DFT results

GaYZn (P6₃/mmc) was studied in PET-OMAD-S (machine-learned potential), where its mean atomic volume equals 19 A^3/atom.
PSe₂ (R-3m) was studied in rVV10, where its mean atomic volume equals 22 A^3/atom.
Within rev-vdW-DF2, SeTeW (P-6m2) is found to have a mean atomic volume of 23 A^3/atom.
Within PET-OMAD-S (machine-learned potential), Cu4CdHgSn2Te8 (Amm2) is found to have a mean atomic volume of 30 A^3/atom.
As₃O₁₀Sn₂ (Cm) was studied in GGA-PBEsol, where its mean atomic volume equals 14 A^3/atom.
Within DFT-LDA, As₂In₂Sr (R-3m) is found to have a mean atomic volume of 27 A^3/atom.
Within GGA-PBEsol, PdAs₂O₆ (palladium(II) metaarsenate) (P-31m) is found to have a mean atomic volume of 11 A^3/atom.
Ta5VCr2 (I4/mmm) was studied in HSE06 hybrid DFT, where its mean atomic volume equals 16 A^3/atom.